With PET-OMat-S (machine-learned potential), we obtain for Ti7P3 [P63mc] an average volume per atom of 15 Å3/atom. Calculations on ordered Ca₂Sn₀.₅Si₀.₅O₄ [Cmmm] with DFT-HSE06 yield an average volume per atom of 12 Å3/atom. Calculations on HfTi₃CrC₅ [R3m] (biaxially strained by -1.5% in the (0001) plane) with DFT-r2SCAN yield an average volume per atom of 10 Å3/atom. With DFT-PBEsol, we obtain for Fe₂Pt₃Ni₂ [I4mm] an average volume per atom of 13 Å3/atom.